F-43m BP with [Cd_B] = 1.3×10²¹ cm⁻³ (3.12% of B sites), periodic charge-neutral doping, pristine r2SCAN lattice constants, SOC not included | LAK on r2SCAN geometries (remark: not checked against measurements; its carriers are neither clearly free nor bound) | shift on doping of the lowest level into which the conduction band edge splits 0.061 eV | spectral weight of the lowest level into which the conduction band edge splits 84 % | shift on doping of the second-lowest level into which the conduction band edge splits 0.185 eV | spectral weight of the second-lowest level into which the conduction band edge splits 9 %
2H-MoSe2 (P63/mmc) substitutionally doped with bromine to 6.7×10²⁰ cm⁻³ (2.08% of the selenium sites), periodically doped bulk layered solid, neutral dopants, cell held at the pristine r2SCAN+rVV10 size and shape, no spin-orbit interaction | r2SCAN on r2SCAN+rVV10 geometries (remark: not checked against measurements) | shift on doping of the lowest level into which the conduction band edge splits -0.128 eV | spectral weight of the lowest level into which the conduction band edge splits 43 % | shift on doping of the second-lowest level into which the conduction band edge splits -0.016 eV | spectral weight of the second-lowest level into which the conduction band edge splits 45 %